[r2SCAN+rVV10] K2LiCuTe2 in P-6m2: energy of formation = -0.93 eV per atom
[r2SCAN] ReTa5W2 in #139, no spin: energy of formation = -0.17 eV per atom
[r2SCAN+U] La2CuTiO6 in P2/m: energy of formation = -3.08 eV per atom
[PBEsol] InNi4Tm in #216: energy of formation = -0.44 eV per atom